Simulation summary

According to DFT-r2SCAN, tetragonal Ag4ZnAl3 in I4/mmm, no. 139 (remark: metallic, and in good metals electrons carry most of the heat) has a K/μ of 3.93, a longitudinal wave velocity of 4.27 km/s, a transverse sound velocity of 1.86 km/s, a mean acoustic wave velocity of 2.10 km/s, a T_D of 247 K and a minimum lattice thermal conductivity κ_min of 0.70 W m⁻¹ K⁻¹. At the DFT-r2SCAN level, tetragonal Y11In6Si4 in I4/mmm, no. 139 (remark: metallic, and in good metals electrons carry most of the heat) shows a K/μ of 1.57, a longitudinal wave velocity of 4.85 km/s, a transverse sound velocity of 2.85 km/s, a mean acoustic wave velocity of 3.16 km/s, a T_D of 319 K and a minimum lattice thermal conductivity κ_min of 0.68 W m⁻¹ K⁻¹.